Simulation summary

crystal & space group & theory & square root of the c-axis mean-square displacement (MSD) of Al at 298 K [Å] & u_rms of Al perpendicular to c at 298 K [Å] & square root of the c-axis mean-square displacement (MSD) of Si at 298 K [Å] & u_rms of Si perpendicular to c at 298 K [Å] & square root of the c-axis mean-square displacement (MSD) of As at 298 K [Å] & u_rms of As perpendicular to c at 298 K [Å] \\
\hline
AlSiAsS & P3m1 & r²SCAN+rVV10 & 0.121 & 0.095 & 0.118 & 0.093 & 0.123 & 0.091 \\